Calculated properties

We ran DFT-HSE06 on substitutional Na on the Ti site (Na$_{\mathrm{Ti}}$) in B2 TiRu (3.7% Na-doped) and found that its electronic DOS in a window of about ±0.4 eV centered on the Fermi energy is 0.174 states/eV per atom.